Simulation summary

O on Be–Co–Be(0001) under +9% strain was studied in PET-MAD (a learned potential), where its adsorption energy ΔE_O at θ = 1/4 ML equals -5.76 eV, its incremental adsorption energy of O from 1/4 to 1/2 ML coverage equals -5.80 eV, its E_ads(O) from 1/2 to 1 ML equals -5.57 eV and its O–surface stretching frequency at 1/4 ML equals 456 cm⁻¹.
Within PET-MAD (a learned potential), a Σ3(111) Rh GB with S inserted in cavity 1 is found to have a segregation energy normalised per defect of -0.248 eV and a GB excess volume of 1.59 Å.
Within r2SCAN (VASP, relaxed, arrangements: 3, test path: True), the O–Si(IV)–O hopping pathway for nitrogen at the interface between Si(001) and SiO2 (structure B, around site no. 10, Si–O–Si bridges of 137° and 121°) is found to have an energy after the jump minus energy before of 1.57 eV and an activation barrier E_a for the diffusion jump of 2.43 eV.
Within r2SCAN (our DFT code, unrelaxed), Si-site P at the junction of amorphous Ti0.50(Si,Ge)0.50 with Si0.5Ge0.5 (sample no. 2, layer 5, site no. 1, local environment: 2 Ge, 2 Si) is found to have a segregation energy E_seg from the bulk of -0.155 eV and an electron SBH shift of -0.602 eV.
Within PET-MAD (a learned potential, unrelaxed), Si-site B at the junction of amorphous Ti0.33(Si,Ge)0.67 with Si0.5Ge0.5 (sample no. 4, layer 4, site no. 2, local environment: 3 Ge, 1 Si) is found to have a segregation energy E_seg from the bulk of -0.0351 eV.
the S-for-Si substitution in layer 1 of wide a-Ti0.50Si0.50/Si interface sample 2 (site 7, NN: 4 Ti + 3 Si) was studied in r2SCAN (VASP, unrelaxed), where its segregation energy E_seg from the bulk equals -0.852 eV and its electron SBH shift equals 0.00107 eV.
Al for Si in plane 2 (site 1, with 1 Hf and 4 Si as neighbours) at a contact of amorphous Hf0.50Si0.50 on Si, sample 2 was studied in r2SCAN (VASP, relaxed, spin orbit: False), where its segregation energy E_seg from the bulk equals -1.17 eV, its electron SBH shift equals -0.0494 eV and its dopant-induced volume change ΔV equals 1.04 Å3.
a Σ13(320) molybdenum grain boundary with the host atom at the small-volume site replaced by sulfur in a cell enlarged by a factor of 2 was studied in LDA (SIESTA, on a learned potential's structure, single-ζ), where its grain boundary specific resistivity equals 0.7459 fΩ m².
Within r2SCAN (our DFT code, on VASP's structure), Sb_Si at the a-Ti0.50(Si,Ge)0.50/Si0.5Ge0.5 interface (layer 1, site 5, neighbors: 4 Ti + 2 Si, wide sample 4) is found to have a segregation energy E_seg from the bulk of -0.701 eV and an electron SBH shift of 0.0023 eV.
a-Ti0.33Si0.67/Si (contact sample 2, dopant: Al_Si, plane 2, site 1, NN: 4 Si) was studied in r2SCAN (VASP, relaxed), where its segregation energy E_seg from the bulk equals -0.322 eV, its electron SBH shift equals 0.173 eV and its dopant-induced volume change ΔV equals 2.25 Å3.
Within PET-MAD (a learned potential), the B-doped Σ13(510) W grain boundary (interstitial positions 1 and 3 both occupied) is found to have a segregation energy normalised per defect of -2.89 eV, a grain boundary energy per unit area of -1.39 J/m^2 and a GB excess volume of 0.714 Å.
Within PET-MAD (a learned potential), oxygen adsorbed on a single atomic layer of cobalt on iridium (111) subjected to -4.8% strain is found to have an adsorption energy ΔE_O at θ = 1/4 ML of -4.57 eV, an incremental adsorption energy of O from 1/4 to 1/2 ML coverage of -3.87 eV, an E_ads(O) from 1/2 to 1 ML of -3.05 eV and an O–surface stretching frequency at 1/4 ML of 499 cm⁻¹.
O/Ru(0001) at -1.3% strain was studied in PET-MAD (a learned potential), where its adsorption energy ΔE_O at θ = 1/4 ML equals -3.53 eV, its incremental adsorption energy of O from 1/4 to 1/2 ML coverage equals -3.35 eV, its E_ads(O) from 1/2 to 1 ML equals -2.29 eV and its O–surface stretching frequency at 1/4 ML equals 519 cm⁻¹.
Sb for Si in plane 1 (site 2, with 4 Si as neighbours) at a contact of amorphous Ti0.33Si0.67 on Si, sample 2 was studied in PET-MAD (a learned potential, unrelaxed), where its segregation energy E_seg from the bulk equals -0.332 eV.
P hopping along O-Si⁴⁺-O at a Si(110)/SiO2 interface, model C (around 5: Si-O-Si 129° and 154°) was studied in HSE06 (VASP, on relaxed structures, arrangements: 3), where its formation energy with respect to the atom in crystalline silicon equals 3.31 eV and its energy after the jump minus energy before equals -0.220 eV.
Within PET-MAD (a learned potential), F hopping along Si³⁺-O-Si³⁺ at a Si(110)/SiO2 interface, model D (across 13: Si-O-Si 137°) is found to have a formation energy with respect to the atom in crystalline silicon of -1.41 eV and an activation barrier E_a for the diffusion jump of 1.96 eV.